DFT results

Compound; Functional; Remark; Harmonic free energy of adsorption at 10 Pa (200 °C) [eV]; Harmonic free energy of adsorption at 10 Pa (300 °C) [eV]; Harmonic free energy of adsorption at 10 Pa (400 °C) [eV]
SiF₃N(CH₃)₂ adsorbed on Si-terminated TiSi₂(111) (Strukturbericht C54); rev-vdW-DF2; this method missed its lab check on binding energies; 0.77; 1.03; 1.28
CH₂NH adsorbed on Si-terminated MnP-type RhSi(011) (axes b < a < c); rev-vdW-DF2; this method missed its lab check on binding energies; -0.13; 0.14; 0.41
NbBr₄* on Si-terminated NbSi₂(10-12); optB88-vdW//rev-vdW-DF2; the same calculation in rev-vdW-DF2 missed its lab check on binding energies; -1.67; -1.38; -1.08
H₂ on Si-terminated hexagonal MoSi₂(10-11); r2SCAN+rVV10//rev-vdW-DF2; the same calculation in rev-vdW-DF2 missed its lab check on binding energies; 0.62; 0.75; 0.88
atomic F adsorbed on Si-terminated ZrSi2(021) (axes c < a < b); optB88-vdW//rev-vdW-DF2; the same calculation in rev-vdW-DF2 missed its lab check on binding energies; -4.31; -4.10; -3.89
SiH₄* on Si-terminated Mo₃Si(110); rev-vdW-DF2; this method missed its lab check on binding energies; -0.20; 0.05; 0.29
Ru(EtCp)2 adsorbed on Ru(10-11); rev-vdW-DF2; this method missed its lab check on binding energies; -0.38; -0.09; 0.19
SiCl2(CH3)2 adsorbed on W(110); r2SCAN+rVV10//rev-vdW-DF2; the same calculation in rev-vdW-DF2 missed its lab check on binding energies; 0.39; 0.63; 0.87